Calculated properties

Task: estimate the r2SCAN result for Al₅W (space group P6₃22) (remark: not checked against measurements).
Answer: Schottky defect formation energy per formula unit, non-interacting defects 9.36 eV, formation energy of a well-separated antisite pair 3.26 eV and formation energy of an Al Frenkel pair (isolated vacancy and interstitial) 6.16 eV

Q: What does PBEsol give for Al₂Pt (space group Fm3̄m) (remark: not checked against measurements)?
A: The Schottky defect formation energy per formula unit, non-interacting defects is 5.95 eV, the formation energy of a well-separated antisite pair is 3.78 eV, the formation energy of an Pt Frenkel pair (isolated vacancy and interstitial) is 1.95 eV and the formation energy of an Al Frenkel pair (isolated vacancy and interstitial) is 2.54 eV.

Q: What does RPBE give for NiSi (space group Pnma) (remark: not checked against measurements)?
A: The Schottky defect formation energy per formula unit, non-interacting defects is 2.49 eV, the formation energy of a well-separated antisite pair is 3.74 eV, the formation energy of an Ni Frenkel pair (isolated vacancy and interstitial) is 2.45 eV and the formation energy of an Si Frenkel pair (isolated vacancy and interstitial) is 4.55 eV.

Task: estimate the r2SCAN result for Mo3Al (space group Pm-3n) (remark: not checked against measurements).
Answer: Schottky defect formation energy per formula unit, non-interacting defects 12.90 eV, formation energy of a well-separated antisite pair 2.73 eV, formation energy of an Mo Frenkel pair (isolated vacancy and interstitial) 10.95 eV and formation energy of an Al Frenkel pair (isolated vacancy and interstitial) 10.24 eV

Task: estimate the RPBE result for AlHf (space group Cmcm) (remark: not checked against measurements).
Answer: Schottky defect formation energy per formula unit, non-interacting defects 4.71 eV, formation energy of a well-separated antisite pair 2.38 eV, formation energy of an Hf Frenkel pair (isolated vacancy and interstitial) 6.79 eV and formation energy of an Al Frenkel pair (isolated vacancy and interstitial) 5.05 eV

Q: What does r2SCAN give for RhSi (space group Pnma) (remark: not checked against measurements)?
A: The Schottky defect formation energy per formula unit, non-interacting defects is 4.32 eV, the formation energy of a well-separated antisite pair is 6.21 eV, the formation energy of an Rh Frenkel pair (isolated vacancy and interstitial) is 5.47 eV and the formation energy of an Si Frenkel pair (isolated vacancy and interstitial) is 5.11 eV.

Q: What does PBEsol give for Al₃Hf (space group I4/mmm) (tetragonal D0_22-ordered, space group I4/mmm (No. 139)) (remark: not checked against measurements)?
A: The Schottky defect formation energy per formula unit, non-interacting defects is 8.69 eV, the formation energy of a well-separated antisite pair is 2.99 eV, the formation energy of an Al Frenkel pair (isolated vacancy and interstitial) is 3.31 eV and the formation energy of an Hf Frenkel pair (isolated vacancy and interstitial) is 5.81 eV.

Q: What does r2SCAN give for Al2Ti (space group Cmmm) (with the a axis shorter than b) (remark: not checked against measurements; uses lower magnetic states in which it wasn't relaxed)?
A: The Schottky defect formation energy per formula unit, non-interacting defects is 5.02 eV, the formation energy of a well-separated antisite pair is 2.33 eV, the formation energy of an Al Frenkel pair (isolated vacancy and interstitial) is 5.66 eV and the formation energy of an Ti Frenkel pair (isolated vacancy and interstitial) is 5.72 eV.

Q: What does r2SCAN give for AlLi (space group Fd3̄m) (remark: not checked against measurements)?
A: The Schottky defect formation energy per formula unit, non-interacting defects is 0.27 eV, the formation energy of a well-separated antisite pair is 0.97 eV, the formation energy of an Li Frenkel pair (isolated vacancy and interstitial) is 1.97 eV and the formation energy of an Al Frenkel pair (isolated vacancy and interstitial) is 3.36 eV.

Q: What does r2SCAN give for Ti5Si3 (space group P63/mcm) (remark: not checked against measurements; uses lower magnetic states in which it wasn't relaxed)?
A: The Schottky defect formation energy per formula unit, non-interacting defects is 19.79 eV, the formation energy of a well-separated antisite pair is 5.17 eV, the formation energy of an Ti Frenkel pair (isolated vacancy and interstitial) is 5.62 eV and the formation energy of an Si Frenkel pair (isolated vacancy and interstitial) is 3.75 eV.

Q: What does RPBE give for AlNi (space group Pm3̄m) (remark: not checked against measurements)?
A: The Schottky defect formation energy per formula unit, non-interacting defects is 2.16 eV, the formation energy of a well-separated antisite pair is 2.59 eV, the formation energy of an Ni Frenkel pair (isolated vacancy and interstitial) is 4.21 eV and the formation energy of an Al Frenkel pair (isolated vacancy and interstitial) is 6.76 eV.